| Compound | Space group | System | Method | Remark | Result |
|---|---|---|---|---|---|
| LaYSbBi | No. 160 | under uniaxial strain of +2% in the [11-20] direction, other dimensions fixed | r2SCAN meta-GGA | - | N(E) within ~0.2 eV of E_F 0.101 states/eV per atom; strain energy 3.971 meV per atom; σ_uniaxial (tensile > 0) 1.887 GPa |
| CdSn2ZnO4 | No. 44 | - | r2SCAN+rVV10 | - | heat of formation -1.25 eV atom⁻¹ |
| Mn4RuGe | No. 65 | - | HSE06 hybrid DFT | - | net spin moment 2.92 μB per atom |
| CaPdAgSn2 | No. 119 | - | LAK | - | N(E) within ~0.2 eV of E_F 0.489 states/eV per atom |
| YbHg2P2 | No. 164 | - | DFT (PBEsol) | - | VRH Poisson's ratio 0.334; polycrystalline longitudinal sound velocity 3.187 km s⁻¹; shear sound speed (polycrystalline) 1.590 km s⁻¹; Debye temperature derived from elastic moduli 191.6 K |
| Ta2Mo9 | C2/m | +1.5% shear strain between [001] and [010] | DFT-LDA | - | N(E) within ~0.4 eV of E_F 0.536 states/eV per atom |
| AlMoN2 | No. 164 | in the unit cell of CrMoN2 | r2SCAN meta-GGA | - | N(E) within ~0.2 eV of E_F 0.264 states/eV per atom; mean Fermi speed 6.318 10⁵ m/s |
| Ca3NbAu4 | No. 123 | - | DFT (PBEsol) | - | lowest optical phonon frequency at Γ (imaginary shown as negative) 36.98 cm⁻¹ |
| Sn2Hg2SeTe3 | No. 12 | - | PET-MAD-S 1.6 (machine-learned potential) | - | shear modulus (VRH average) 16.00 GPa; Hill Young's modulus E_H 42.79 GPa; VRH Poisson's ratio 0.337; polycrystalline longitudinal sound velocity 2.887 km s⁻¹; shear sound speed (polycrystalline) 1.431 km s⁻¹; Debye temperature derived from elastic moduli 155.2 K |
| Sc5RhNi4 | No. 123 | - | SevenNet-l3i5 (machine-learned potential) | - | bulk modulus B 114 GPa |
| BaCaMnCoO5 | No. 139 | uniaxially strained by +2% along [001] | vdW-DF2 | - | N(E) within ~0.4 eV of E_F 0.501 states/eV per atom; near-E_F spin polarization -44.38 %; maximum local spin moment 3.070 μB |
| monoclinic benzene (C6H6) | No. 14 | - | DFT-LDA | doubtful | m_h* (harmonic average over directions) 2.139 m_0 |
| LuRu2GeSi | No. 107 | - | SevenNet-0 (machine-learned potential) | - | heat of formation -0.78 eV atom⁻¹ |
| Pt7Ge | No. 225 | uniaxially strained by +2% along [110] | DFT (PBEsol) | - | N(E) within ~0.2 eV of E_F 1.064 states/eV per atom; strain energy 2.024 meV per atom; σ_uniaxial (tensile > 0) 2.206 GPa |
| Hf4Zn2Sn5 | No. 10 | - | DFT-LDA | - | N(E) within ~0.4 eV of E_F 0.581 states/eV per atom |
| W5Se2 | No. 139 | - | HSE06+D3(BJ) | - | lowest optical phonon frequency at Γ (imaginary shown as negative) 56.80 cm⁻¹ |
| YScTl2Se4 | No. 10 | - | r2SCAN meta-GGA | - | m_h* (harmonic average over directions) 0.267 m_0; shear modulus (VRH average) 26.61 GPa; Hill Young's modulus E_H 66.80 GPa; VRH Poisson's ratio 0.255; polycrystalline longitudinal sound velocity 3.546 km s⁻¹ |
| Sn3Ge2Si3 | No. 156 | pressure: 1 GPa | GFN1-xTB (tight binding) | - | volume 25.9 Å^3/atom |
| NaMnO2 | No. 13 | under uniaxial strain of +1.5% in the [001] direction, other dimensions fixed | DFT (PBEsol) | - | calculated bandgap energy 1.30 eV |
| AlGa5N5As | P3m1 | at 6 GPa | r2SCAN+rVV10 | - | volume change -3.465 % |
| Li5BiO5 | No. 12 | - | RPA@r2SCAN | - | heat of formation -1.80 eV atom⁻¹ |
| SnGe4S3Te2 | R3m | +2.4% biaxial strain in the (0001) plane | r2SCAN meta-GGA | - | strain energy 7.256 meV per atom; mean in-plane normal stress in the tension-positive convention 1.976 GPa |
| RaCrS2 | P4/nmm | +3% biaxial strain in the (001) plane | DFT (PBEsol) | - | volume 25.2 Å^3/atom |
| HgMg4Se2Te3 | No. 160 | - | SOGGA | doubtful: it includes the strain energy of another functional's geometry | heat of formation -0.73 eV atom⁻¹ |
| Sr4Pd3Sn | No. 25 | in the unit cell of Sr4Ag3Sn | r2SCAN meta-GGA | - | N(E) within ~0.2 eV of E_F 0.484 states/eV per atom |
| Ru4CoAu4 | No. 139 | - | DFT (PBEsol) | - | volume 14.7 Å^3/atom |
| AgCo | No. 123 | - | DFT (PBEsol) | - | N(E) within ~0.2 eV of E_F 1.224 states/eV per atom; mean Fermi speed 2.793 10⁵ m/s; near-E_F spin polarization -76.86 %; maximum local spin moment 1.749 μB |
| CSe2 | No. 205 | - | rVV10 | - | elastic stiffness c44 4.57 GPa; VRH Poisson's ratio 0.331 |
| WCo7 | No. 225 | - | EAM (force field) | - | polycrystalline longitudinal sound velocity 4.803 km s⁻¹; shear sound speed (polycrystalline) 2.135 km s⁻¹; Debye temperature derived from elastic moduli 314.5 K |
| VNiSi | No. 189 | - | DFT (PBEsol) | not the ground state | net spin moment 0.17 μB per atom |
| CuPbSiP3 | No. 8 | - | PET-OMat-S (machine-learned potential) | - | bulk modulus B 68 GPa |
| Sc2AsPO6 | No. 160 | - | MACE-MPA-0+D3(BJ) (machine-learned potential) | - | volume 14.7 Å^3/atom |